Calculated properties

We ran RPBE//rev-vdW-DF2 on the reaction Al(CH3)3* → Al(CH3)2* + CH3* on Al/Ni-terminated NiAl(110) precovered with 3.2 CH2CHCH2 per nm² (0.94 nm² cell) (remark: the saddle has no imaginary mode on a rigid slab) and found that its energy of the activated complex relative to the reactant in the gas phase is 1.45 eV.
When *MoO2Br2 → *MoO2Br + *Br on Mo(110) predosed with hydrogen to 5.3 atoms nm⁻² (lateral cell area: 1.12 nm²) is calculated with RPBE//rev-vdW-DF2, the energy of the activated complex relative to the reactant in the gas phase is -2.74 eV and the difference in gas-referenced transition-state energy between the covered and clean surfaces (covered − clean) is 0.33 eV.
When the loss of one F atom from adsorbed SiH3F to the Ni/Si-terminated NiSi(111) surface, leaving SiH3* and F* is calculated with RPBE//rev-vdW-DF2, the energy of the activated complex relative to the reactant in the gas phase is 0.95 eV.
We ran rev-vdW-DF2 on the reaction H2* → 2 H* on Si-terminated tetragonal MoSi2(112) precovered with 16.9 Si per nm² (lateral cell area: 1.24 nm²) (remark: this method missed its lab check on clean surfaces' barriers; the layer has a lower arrangement that the search missed; the surface itself rearranges; counts from the reactant's rearranged layer) and found that its energy of the activated complex relative to the reactant in the gas phase is 0.67 eV and its difference in gas-referenced transition-state energy between the covered and clean surfaces (covered − clean) is 0.04 eV.
We ran r2SCAN+rVV10//rev-vdW-DF2 on the reaction Rh(acac)(CO)2* → Rh(CH3C(O)CHC(CH2)O)(CO)2* + H* on Rh(111) precovered with 23.5 B per nm² (1.57 nm² cell, acac: acetylacetonate) (remark: the same calculation in rev-vdW-DF2 missed its lab check on clean surfaces' barriers; the layer has a lower arrangement that the search missed; the barrier may be too high, as the path starts above the reactants' lowest state; the surface itself rearranges; the search may have missed a lower arrangement of the layer; the slab's lower magnetic state isn't used) and found that its energy of the activated complex relative to the reactant in the gas phase is -1.62 eV and its difference in gas-referenced transition-state energy between the covered and clean surfaces (covered − clean) is 2.00 eV.
When the reaction Ru(dmpd)2* → Ru(dmpd)* + dmpd* on Ru(0001) (dmpd: 2,4-dimethylpentadienyl) is calculated with RPBE//rev-vdW-DF2 (remark: the saddle is mainly another motion than the bond's breaking; further bonds break past the saddle), the energy of the activated complex relative to the reactant in the gas phase is 2.04 eV.
We ran r2SCAN+rVV10//rev-vdW-DF2 on the reaction SiCl3N(C(CH3)(NCH(CH3)2))(CH(CH3)2)* → iPr-amd* + SiCl3* on Co/Si-terminated CoSi(100) (iPr-amd: N,N'-diisopropylacetamidinate) (remark: the same calculation in rev-vdW-DF2 missed its lab check; only an estimate, as no saddle converged; the slab's lower magnetic state isn't used; further bonds break past the saddle) and found that its energy of the activated complex relative to the reactant in the gas phase is -0.33 eV.
We ran r2SCAN+rVV10//rev-vdW-DF2 on loss of one I atom from adsorbed SiI3N(CH3)2 to the surface, forming SiI2N(CH3)2* and I*, on Si-terminated Mo3Si(110) (remark: the same calculation in rev-vdW-DF2 missed its lab check; DFT didn't follow the whole path) and found that its energy of the activated complex relative to the reactant in the gas phase is -1.08 eV.
When the reaction AlH(CH3)2* → Al(CH3)2* + H* on Al-terminated θ-CuAl2(001) precovered with 6.8 CH3 per nm² (lateral cell area: 1.46 nm²) is calculated with optB88-vdW//rev-vdW-DF2 (remark: the same calculation in rev-vdW-DF2 missed its lab check on clean surfaces' barriers; the barrier may be too high, as the path starts above the reactants' lowest state; the surface itself rearranges; the layer rearranges into a higher form than its reference, and a lower one may exist), the energy of the activated complex relative to the reactant in the gas phase is -0.19 eV and the difference in gas-referenced transition-state energy between the covered and clean surfaces (covered − clean) is 0.95 eV.
We ran RPBE//rev-vdW-DF2 on the reaction Al(acac)(CH3)2* → Al(acac)(CH3)* + CH3* on Al/Co-terminated CoAl(110) (acac: acetylacetonate) (remark: the program warned about an electronic state) and found that its energy of the activated complex relative to the reactant in the gas phase is 0.70 eV.
When the decomposition of adsorbed SiI3N(C(CH3)(NCH3))(CH3) to adsorbed SiI2N(C(CH3)(NCH3))(CH3) and adsorbed I over the Ru/Si-terminated (110) surface of RuSi in the CsCl structure is calculated with r2SCAN+rVV10//rev-vdW-DF2 (remark: the same calculation in rev-vdW-DF2 missed its lab check), the energy of the activated complex relative to the reactant in the gas phase is -1.08 eV.
We ran rev-vdW-DF2 on the surface reaction AlH(CH3)2(a) → AlH(CH3)(a) + CH3(a) on Al-terminated RuAl(100) with Ru preadsorbed at 22.3 atoms nm⁻² (lateral cell area: 1.07 nm²) (remark: this method missed its lab check on clean surfaces' barriers; the barrier may be far too high, as the path may not begin at the reactant's lowest pose; the program warned about an electronic state; the layer is metastable; further bonds break past the saddle) and found that its energy of the activated complex relative to the reactant in the gas phase is -3.91 eV and its difference in gas-referenced transition-state energy between the covered and clean surfaces (covered − clean) is -2.59 eV.
When the reaction Ir(C2H4)2(Cp)* → Ir(cyclo[CCHCHCHCH])(C2H4)2* + H* on Ir(211) precovered with 5.5 H per nm² (1.82 nm² cell) is calculated with RPBE//rev-vdW-DF2, the energy of the activated complex relative to the reactant in the gas phase is 1.48 eV.
When the reaction Co(iPr-amd)2* → Co(CH3CH(CH3)NC(CH2)NCH(CH3)CH3)(iPr-amd)* + H* on Si-terminated CoSi2(111) precovered with 5.4 Cl per nm² (1.49 nm² cell, iPr-amd: N,N'-diisopropylacetamidinate) is calculated with RPBE//rev-vdW-DF2 (remark: may be bound too weakly, as this method favours another spin), the energy of the activated complex relative to the reactant in the gas phase is 1.58 eV.
When SiH2F2* → SiHF2* + H* on C49 TiSi2(021) (Si-terminated, a < c < b setting) is calculated with RPBE//rev-vdW-DF2, the energy of the activated complex relative to the reactant in the gas phase is 0.49 eV.
We ran rev-vdW-DF2 on the Cl-transfer step from adsorbed SiH2Cl2 to the Co(0001) surface, SiH2Cl2* → SiH2Cl* + Cl* (remark: this method missed its lab check; it probably has a faster way to split; only an estimate, as no saddle converged; a reactant or product has no intact minimum) and found that its energy of the activated complex relative to the reactant in the gas phase is -0.27 eV.
When loss of one F atom from adsorbed SiClF3 to the surface, forming SiClF2* and F*, on Si-terminated NiSi2(111) is calculated with RPBE//rev-vdW-DF2, the energy of the activated complex relative to the reactant in the gas phase is 1.37 eV.
When the reaction AlH2(N(CH3)2)* → AlH2* + N(CH3)2* on Al/Ir-terminated IrAl(110) is calculated with r2SCAN+rVV10//rev-vdW-DF2 (remark: the same calculation in rev-vdW-DF2 missed its lab check), the energy of the activated complex relative to the reactant in the gas phase is -3.19 eV.
When the reaction SiBr3I* → SiBr3* + I* on Si-terminated ZrSi2(021) (axes c < a < b) is calculated with RPBE//rev-vdW-DF2 (remark: the saddle is mainly another motion than the bond's breaking), the energy of the activated complex relative to the reactant in the gas phase is 0.32 eV.
When the reaction Ti(N(CH3)2)3(Cp)* → Ti(cyclo[CCHCHCHCH])(N(CH3)2)3* + H* on Al-terminated γ-TiAl(110) is calculated with RPBE//rev-vdW-DF2 (remark: may include the slab's own magnetism), the energy of the activated complex relative to the reactant in the gas phase is 2.25 eV.